DFT results

Calculations on N1 Y6 (space group R-3) with r2SCAN yield a volume of 28.4 Å³/atom.

With r2SCAN, we obtain for ordered Ge<sub>0.75</sub>Si<sub>0.25</sub> (space group P-4m2) a volume of 22.0 Å³/atom.